DFT results

| Crystal | Space group | Theory | Remark | Magnetic moment per atom [μB/atom] |
|---|---|---|---|---|
| Na2TiO2S | #63 | r2SCAN+rVV10 | - | 0.00 |
| CrSiTeO7 | #1 | r2SCAN+rVV10 | the magnetic order is undecided | 0.20 |
| Zr2TiN4 | #166 | DFT-r2SCAN | - | 0.00 |
| MnAlN2 | #122 | DFT-r2SCAN | the magnetic order is undecided | 0.00 |
| SrSiN2 | I-42d | DFT-r2SCAN | - | 0.00 |
| MnFe5 | #186 | DFT-r2SCAN | - | 2.70 |
| copper cobalt germanium sulfide (Cu2CoGeS4) | #121 | DFT-r2SCAN | - | 0.00 |
| NiTeSe5 | #71 | r2SCAN+rVV10 | - | 0.00 |
| LuMoGe | P4/nmm | DFT-r2SCAN | - | 0.08 |
| NbGa3B2 | #38 | DFT-r2SCAN | - | 0.00 |
| Li6Ni3Fe5CrO15 | #2 | DFT-HSE06 | the magnetic order is undecided | 1.07 |
| B2O2S | #14 | r2SCAN+rVV10 | - | 0.00 |
| Li2Al2CrO5 | #12 | r2SCAN+U | - | 0.00 |
| NiGa2Sb3 | P4/mmm | r2SCAN+rVV10 | - | 0.00 |
| KWN2 | #122 | DFT-r2SCAN | - | 0.00 |
| MoAgAsS | #160 | r2SCANh | - | 0.00 |